[optB86b-vdW+U] Li2InAlSSe3 (P1): mean electron mass = 0.29 m_e
[MACE-MPA-0 (machine-learned potential)] Sc2SiSe (R-3m): energy of formation = -1.2 eV/atom
[HSEsol] ordered ScSe0.2S0.8 (#71): volume = 17 Å³/atom
[r2SCAN meta-GGA] PdO2F (#20), (010)-plane biaxial strain: +3%: density of states within about 0.2 eV of the Fermi level = 0.494 states/eV per atom, energy relative to the unstrained cell = 9.321 meV/atom, mean in-plane stress, positive in tension = 3.833 GPa
[DFT (PBEsol)] BaSiO3 (#19): volume = 16 Å³/atom
[HSE06 hybrid DFT] MnAu3In (#11): computed band gap = 0.0 eV
[DFT-LDA] double perovskite Sr2AlNbO6: energy of formation = -3.4 eV/atom
[BLYP] NaMgSbCl6 (#149) (remark: without LO-TO splitting): top optical phonon = 276 cm-1
[r2SCAN meta-GGA] ordered Hf0.25Zr0.75O2 (#12): energy of formation = -3.8 eV/atom
[r2SCAN meta-GGA] MgAgZn2Te4 (#40): elastic Debye temperature = 165.6 K
[HSE06 hybrid DFT] Ti2ZrSnS8 (#10): computed smallest direct gap = 1.200 eV
[r2SCAN meta-GGA] Co6Ru (#12): density = 9.450 g/cm³, mean distance to the nearest neighbour = 2.480 Å, lattice constant a = 8.390 Å, lattice constant b = 2.537 Å, lattice constant c = 7.537 Å, β of the conventional cell = 95.28 °
[PET-MAD-S 1.6 (machine-learned potential)] BeCN2 (#122), (001)-plane biaxial strain: +1.5%: volume = 10 Å³/atom
[DFT (PBEsol)] cubic perovskite PbVO3, using the BaVO3 cell parameters (remark: doubtful): reflectance at 589 nm = 23.87 %, refractive index at 589 nm = 2.893, extinction coefficient at 589 nm = 0.212, refractive index at 193 nm = 2.455, extinction coefficient at 193 nm = 1.744
[HSE06 hybrid DFT] AgAl3 (#194): volume = 18 Å³/atom
[MVS] RbKAuP (P21/m) (remark: doubtful): hole mass (harmonic mean over directions) = 1.760 m_e
[r2SCAN meta-GGA] La3SeO3 (#148): volume = 22 Å³/atom
[r2SCAN meta-GGA] W2Ru5Ni (#38), (001)-plane biaxial strain: +1%: longest distance from Ni to its first shell of neighbours = 2.748 Å, strain normal to the (001) plane = -0.753 %
[HSE12s] YGa (Cmcm), +1% uniaxial strain along [100]: density of states within about 0.2 eV of the Fermi level = 0.677 states/eV per atom, mean Fermi velocity = 3.293 10⁵ m/s, energy relative to the unstrained cell = 0.669 meV/atom, uniaxial stress, positive in tension = 0.890 GPa
[r2SCAN meta-GGA] Ta2WB6 (#166), uniaxial strain ∥ [11-20]: -2%: density of states within about 0.2 eV of the Fermi level = 0.329 states/eV per atom, energy relative to the unstrained cell = 6.121 meV/atom, uniaxial stress, positive in tension = -10.84 GPa
[MACE-MPA-0 (machine-learned potential)] In2TeSe (Fmmm), -1.5% biaxial strain in the (010) plane: energy relative to the unstrained cell = 2.581 meV/atom, mean in-plane stress, positive in tension = -0.881 GPa
[MVS] BeZn5Se2Te4 (#156): mean electron mass = 0.24 m_e
[LAK] HfNb2MoC4 (#12), uniaxial strain ∥ [001]: +1.5%: density of states within about 0.2 eV of the Fermi level = 0.391 states/eV per atom
[r²SCAN+rVV10] B2PAs (#122), uniaxial strain ∥ [001]: +1.6%: volume = 13 Å³/atom